Task: estimate the PBEsol (partly with r2SCAN force constants) + T-matrix and Boltzmann transport result for substitutional Ta (Ta_Ge) in diamond-cubic Ge (No. 227) (1×10²⁰ cm⁻³ defects in the +1 charge state, Ta displaced on relaxation into an interstitial–vacancy-like pair, without phonon–carrier scattering) (remark: the same calculation in r2SCAN missed its lab check on dopants that give free carriers; from a small supercell, whose images affect the defect strongly; the host's gap nearly or wholly closes in this functional; the force constants are rough; sensitive to a small gap between the defect's levels).
Answer: phononic thermal conductivity k_ph at 200 K 25.8 W/(m K), phononic thermal conductivity k_ph at 400 K 15.8 W/(m K) and phononic thermal conductivity k_ph at 600 K 11.6 W/(m K)

Task: estimate the HSE06 (partly with r2SCAN force constants) + T-matrix and Boltzmann transport result for a Cu-for-Ga substitution (Cu_Ga) in wurtzite GaN (No. 186) (defect conc. 1E20/cm³, zero charge, 2 unpaired e⁻, directional avg.) (remark: the same calculation in r2SCAN missed its lab check; leaves out scattering by the defect's spin or reorientation; rough, as its electronic state depends on the k-points).
Answer: phononic thermal conductivity k_ph at 200 K 149 W/(m K), phononic thermal conductivity k_ph at 400 K 87.3 W/(m K) and phononic thermal conductivity k_ph at 600 K 63.9 W/(m K)

Task: estimate the PBEsol (partly with r2SCAN force constants) + T-matrix and Boltzmann transport result for a Sb-for-Zn substitution (Sb_Zn) in wurtzite ZnO (No. 186) (orientation-averaged, 1E20 defects/cm3, defect charge +2 e, 1 unpaired e⁻, free-carrier scattering not included) (remark: the same calculation in r2SCAN missed its lab check on dopants that give free carriers; the defect's scattering is probably a little low; leaves out scattering by the defect's spin or reorientation).
Answer: phononic thermal conductivity k_ph at 200 K 28.7 W/(m K), phononic thermal conductivity k_ph at 400 K 17.2 W/(m K) and phononic thermal conductivity k_ph at 600 K 12.1 W/(m K)

Q: What does PBEsol (partly with r2SCAN force constants) + T-matrix and Boltzmann transport give for Ti on C's site in 3C-SiC (F-43m) (charge +1, 1 unpaired electron, Ti relaxed off the site, like an interstitial beside a vacancy, no free-carrier scattering, 1e20 defects/cm³) (remark: the same calculation in r2SCAN missed its lab check on dopants that give free carriers; the defect's scattering is probably a little low; leaves out scattering by the defect's spin or reorientation; may not be converged in the phonon mesh; from a small supercell, whose images affect the defect strongly; sensitive to a small gap between the defect's levels)?
A: The phononic thermal conductivity k_ph at 200 K is 253 W/(m K), the phononic thermal conductivity k_ph at 400 K is 134 W/(m K) and the phononic thermal conductivity k_ph at 600 K is 96.3 W/(m K).